| crystal | symmetry | system | method | result |
|---|---|---|---|---|
| Li2TlBiCl6 | R-3 | - | DD-RSH-CAM | theoretical largest energy gap near the Fermi level 5.532 eV; theoretical energy gap between occupied and unoccupied states 5.532 eV |
| Pb3Sn2S5(100) surface | C2/m | 10.6 Å thick film | DFT (r2SCAN) | theoretical smallest valence-to-conduction band gap at the same k-point 0.531 eV |
| KNaCu2Te2 | P-3m1 | - | DFT-LDA | hole conductivity effective mass (directional harmonic mean) 0.154 m_0 |
| Cr2Rh3Zn | P4/mmm | - | DFT (PBEsol) | lowest Γ-point phonon frequency excluding acoustic modes (imaginary reported as negative) 118.5 cm-1 |
| Zr4O4Te3S | Cm | - | r2SCAN+D3(BJ) | heat of formation -2.3 eV/atom |
| In2Ga3AlN6 | R3 | - | DFT (r2SCAN) | theoretical largest energy gap near the Fermi level 1.640 eV; theoretical energy gap between occupied and unoccupied states 1.640 eV |
| ScHfN | P3m1 | Hf_Sc^{0} center, supercell of 27 atoms | optB88-vdW | near-Fermi-level density of states (DOS, window half-width ≈ 0.4 eV) 0.722 states/eV per atom |
| Fe3Co4Ni5 | P-4m2 | - | BEEF-vdW | near-Fermi-level density of states (DOS, window half-width ≈ 0.4 eV) 0.834 states/eV per atom; spin polarization around the Fermi energy -52.14 %; maximum local spin moment 2.705 Bohr magnetons |